Simulation summary

the reaction Ta(NH3)Br* → TaBr* + NH3* on N-terminated ε-TaN(10-11)
functional: rev-vdW-DF2
remark: the barrier may be too low, as DFT didn't follow the whole path; the saddle is mainly another motion than the bond's breaking
Ta-N distance in the transition state (breaking bond): 2.66 Å
magnitude of the transition state's imaginary frequency (rigid slab): 99 cm-1
net Bader charge on the adsorbate in the transition state: 0.79 e
zero-point correction to the forward barrier: -0.02 eV